r²SCAN gives an In atom (bonded to 5 O; 3.77 Å from the defect) at an O vacancy (charge +2; the missing O was bonded to 2 In and 2 Zn; nearest metals Zn at 2.0 Å, In at 2.2 Å, Zn at 2.3 Å, In at 2.4 Å and In at 3.6 Å) in non-crystalline In-Zn oxide of metal composition In:Zn = 2:1 (remark: such values missed their lab check, which had only other elements; a learned potential made the glass; includes a lasting rearrangement of the glass) a QCC C_Q for In-115 of 185 MHz and an asymmetry parameter η of the electric field gradient tensor of 0.65.

r²SCAN gives an In atom (bonded to 5 O; to 6 O without the defect; 2.66 Å from the defect) at interstitial H (charge -1; as a hydroxyl; nearest metals Zn at 2.5 Å, In at 2.5 Å, Zn at 2.6 Å, In at 2.7 Å and Zn at 2.7 Å) in non-crystalline In-Zn oxide of metal composition In:Zn = 1:3 (remark: such values missed their lab check, which had only other elements; a learned potential made the glass; it may ionize in a larger cell; metals trap two of the electrons, and in HSE06 such forms are almost never as stable as charge +1) a QCC C_Q for In-115 of -272 MHz and an asymmetry parameter η of the electric field gradient tensor of 0.55.

r²SCAN gives an In atom (bonded to 6 O; 3.47 Å from the defect) at an O vacancy holding one H (charge -1; as H on metal; the missing O was bonded to 1 In and 2 Ga; nearest metals Ga at 2.0 Å, Ga at 2.2 Å, In at 2.3 Å, In at 2.8 Å and In at 3.5 Å) in non-crystalline In-Ga oxide of metal composition In:Ga = 1:1 (remark: such values missed their lab check, which had only other elements; a learned potential made the glass; metals trap two of the electrons, and in HSE06 such forms are almost never as stable as charge +1; includes a lasting rearrangement of the glass) a QCC C_Q for In-115 of -220 MHz and an asymmetry parameter η of the electric field gradient tensor of 0.87.

r²SCAN predicts that an In atom (bonded to 6 O; 2.30 Å from the defect) at an O vacancy (charge 0; the missing O was bonded to 4 In; nearest metals In at 1.7 Å, In at 2.0 Å, In at 2.3 Å, In at 2.7 Å and In at 3.4 Å) in amorphous form of In2O3 (remark: such values missed their lab check, which had only other elements; a learned potential made the glass; the sign means little, as η is near 1) has a QCC C_Q for In-115 of 196 MHz and an asymmetry parameter η of the electric field gradient tensor of 0.92.